electron-induced loss of a singly charged chlorine cation from gas-phase W(CF₃)Cl₅ leaving neutral W(CF₃)Cl₄ and 2 free electrons | ωB97M-V//ωB97X-D3(BJ) (remark: not checked against measurements) | thermochemical threshold at 0 K 15.00 eV
ion-pair production in the gas phase (e + MoHCl → MoCl⁺ + H⁻ + e) | B2GP-PLYP-D3(BJ)//ωB97X-D3(BJ) (remark: not checked against measurements) | thermochemical threshold at 0 K 9.92 eV
the gas-phase dissociative electron attachment e⁻ + PHF → PH + F⁻ | r2SCAN-D4//ωB97X-D3(BJ) (remark: not checked against measurements) | thermochemical threshold at 0 K 1.39 eV
gas-phase dissociative electron attachment e⁻ + GeMe2F2 → GeMeF2 + CH3⁻ | B2GP-PLYP-D3(BJ)//ωB97X-D3(BJ) (remark: not checked against measurements) | thermochemical threshold at 0 K 3.53 eV